At the SOGGA level, orthorhombic yttrium manganese aluminum sulfide YMnAlS4 (Imma, orthorhombic) (remark: not the ground state) shows a D(E) averaged from about 0.4 eV below to about 0.4 eV above EF of 0.172 states/eV per atom, a near-EF spin polarization of 61.16 % and a maximum site-projected spin moment of 4.199 μB.
According to DFT (PBEsol), the orthorhombic barium gallium silicide BaGa2Si2 (110) surface (Cmcm, orthorhombic) (11.9 Å film) has a calculated electronic band gap of 0.00 eV.
At the DFT (PBEsol) level, orthorhombic Lu-Hf-In compound LuHf2In5 (Cmmm, orthorhombic) shows a D(E) averaged from about 0.4 eV below to about 0.4 eV above EF of 0.608 states/eV per atom, a Voigt–Reuss–Hill shear modulus of 39.10 GPa, a VRH-averaged elastic modulus E of 101.7 GPa, a maximum zone-centre vibrational frequency of the computational cell of 164.1 1/cm, a mixing energy relative to Lu3In5 and Hf3In5 in the Cmmm structure of 58.10 meV/atom and a Poisson's ratio νH in the Hill approximation of 0.300.
According to r2SCAN meta-GGA, the tetragonal Y-Ag-In compound Y3Ag2In (110) surface (P4/mmm, tetragonal) (5.1 Å film) has a work function of 3.39 eV.
According to GW (G0W0@r2SCAN), Be2Cd2Zn3S7 (Cm) has a calculated largest energy gap near the Fermi level of 3.374 eV and a calculated occupied-unoccupied gap of 3.374 eV.
According to HSE06 hybrid DFT, a Ga dopant on a Sn site (next to 2 Ge and 2 Si) in triclinic ordered Sn0.125Ge0.3125Si0.5625 (P1, triclinic) (1 in 4) has a calculated largest energy gap near the Fermi level of 0.329 eV and a calculated occupied-unoccupied gap of 0.000 eV.
According to r2SCAN meta-GGA, Pt6Cu3NiAl6 (I4mm) has an enthalpy of formation of -0.52 eV atom⁻¹.
According to HISS, the (010) surface of Y2LuScO6 (P21/c) (10.9 Å film) has a conduction band minimum below the vacuum level of 1.59 eV.